Calculated properties

| formula | case | functional | remark | result |
|---|---|---|---|---|
| a free-standing (110) film of 6 cation layers cut from tetragonal (P42/nmc) Hf0.5Zr0.5O2 | indexed on a 3.6 × 3.6 × 5.2 Å cell, Hf and Zr in alternate planes, with 1 HCl taken up on each face per 26 Å² cell | LDA on r²SCAN+rVV10 geometries | not checked against measurements; it may have no barrier to the lower form; only metastable | surface formation energy (mean of both faces, relative to the crystal and free HCl at 0 K) 0.78 J m⁻²; energy measured from the monoclinic (P21/c) bulk and a reservoir of free HCl at 0 K 297.4 meV per cation; average adsorption energy E_ads per HCl molecule, referenced to the clean slab (negative if favourable) -2.306 eV |
| a free-standing (110) film of 8 cation layers cut from monoclinic (P21/c) ZrO2 | at +1.5% biaxial strain, bare | r²SCAN+rVV10 | not checked against measurements | surface formation energy (mean of both faces, relative to the equally strained crystal) 1.65 J m⁻²; E_rel (ref. bulk m-phase, P21/c, at zero strain) 527.5 meV per cation; total energy of the uncleaved crystal at matching strain relative to that of undeformed monoclinic bulk (space group P21/c) 15.4 meV per cation; absolute value of the vacuum-level discontinuity across the film 0.00 eV |
| vacuum-separated HfO2 (112) slab containing 6 cation planes and constructed from the tetragonal structure (space group P42/nmc) | indexed on a 3.6 × 3.6 × 5.2 Å cell, bare, held to its symmetry | LDA on r²SCAN+rVV10 geometries | not checked against measurements; keeps its phase only while its symmetry is held | surface formation energy (mean of both faces) 1.90 J m⁻²; energy with respect to the bulk monoclinic (P21/c) phase 833.0 meV per cation; absolute value of the vacuum-level discontinuity across the film 0.00 eV |